Simulation summary

r²SCAN+rVV10 predicts that a free-standing (-111) slab of monoclinic (P21/c) Hf0.5Zr0.5O2 with 6 cation layers (alternating Hf/Zr planes, (2×1) surface cell, no adsorbates) (remark: not checked against measurements) has a cation layer 1 effective coordination number (layers numbered from the surface, mean of top and bottom) of 5.8, a cation layer 2 effective coordination number (layers numbered from the surface, mean of top and bottom) of 6.8 and a cation layer 3 effective coordination number (layers numbered from the surface, mean of top and bottom) of 6.7. r²SCAN+rVV10 gives a free-standing (010) film of 4 cation layers cut from non-polar orthorhombic (Pbcn) ZrO2 (indexed on a 5.0 × 5.6 × 5.2 Å cell, bare) (remark: not checked against measurements; the Pbcn crystal isn't quite a minimum; it may have no barrier to the lower form; only metastable) a cation layer 1 effective coordination number (layers numbered from the surface, mean of top and bottom) of 5.0 and a cation layer 2 effective coordination number (layers numbered from the surface, mean of top and bottom) of 5.9. r²SCAN+rVV10 gives a t-HfO2 (101) slab in vacuum (P42/nmc, 5 cation layers) (indexed with a = 3.6 Å, b = 3.6 Å, c = 5.2 Å, clean slab biaxially strained by -1.5%) (remark: not checked against measurements) a cation layer 1 effective coordination number (layers numbered from the surface, mean of top and bottom) of 6.5, a cation layer 2 effective coordination number (layers numbered from the surface, mean of top and bottom) of 7.3 and a cation layer 3 effective coordination number (layers numbered from the surface, mean of top and bottom) of 7.1.